compound  case  method  remark  displacement threshold energy E_d for creating a stable defect of any kind [eV]  threshold displacement energy for Frenkel pair formation (not necessarily involving the struck atom) [eV]
HfO2  recoiling O atom, monoclinic baddeleyite structure, axes a < b < c, β = 99°, bonded to 3 Hf, 192-atom cell at 0 K, kicked about 3° off [010], 40° from pointing at a bonded neighbour, on a line that passes 1.2 Å from the O atom 2.5 Å ahead  r2SCAN molecular dynamics  this method missed its lab check in oxides  21.6  21.6